DFT results

Compound, Case, Theory, Remark, ⁶⁷Zn C_Q [MHz]
amorphous Ga-Zn oxide (Ga:Zn = 1:2), "Zn atom (bonded to 4 O at 1.91 to 2.12 Å) (the lower in coupling of 2 such), defect-free, quenched sample 7", HSE06 on r2SCAN geometries, such values missed their lab check; a learned potential made the glass, -25.1
a-GaZnO (Ga:Zn = 1:5), "Zn atom (bonded to 4 O; 3.87 Å from the defect) at an O vacancy (charge +2; the missing O was bonded to 1 Ga and 3 Zn; nearest metals Ga at 2.0 Å, Zn at 2.1 Å, Zn at 2.6 Å, Zn at 2.7 Å and Ga at 3.2 Å)", HSE06 on r2SCAN geometries, such values missed their lab check; a learned potential made the glass, 27.0